First-principles data

compound & space group & theory & result \\
\hline
FeCu$_{4}$Ge$_{2}$S$_{7}$ & C2, No. 5 & HSE06 & calculated energy band gap 1.85 eV \\
Al$_{2}$Cu$_{3}$Y & P6/mmm, No. 191 & r2SCAN & reflectance at a wavelength of 450 nm 38 %; reflectance at a wavelength of 550 nm 40 %; reflectance at a wavelength of 633 nm 56 %; reflectance at a wavelength of 650 nm 59 % \\